DFT results

Task: estimate the HSE06 result for a Ni_{Al} center in corundum (aluminum oxide) (charge 0, spin 1/2, about C1 symmetry, nucleus: Ni with 6 O at 1.87 to 2.01 Å, part of the defect and with the most spin) (remark: transition-metal guests' couplings missed their lab check; much of the isotropic part may be the PAW potential's error; the orbital term is left out, and may be large).
Answer: isotropic ⁶¹Ni hyperfine coupling a 76.3 MHz

Task: estimate the HSE06 result for Sn on Si's site next to interstitial Ni in diamond cubic Si in Fd-3m (charge +1, spin 1/2, about Cs symmetry, nucleus: Ni with 5 Si at 2.26 to 2.38 Å and 1 Sn at 2.52 Å, part of the defect and with the most spin) (remark: transition-metal guests' couplings missed their lab check; sensitive to the k-mesh; much of the isotropic part may be the PAW potential's error; the orbital term is left out, and may be large).
Answer: isotropic ⁶¹Ni hyperfine coupling a 48.4 MHz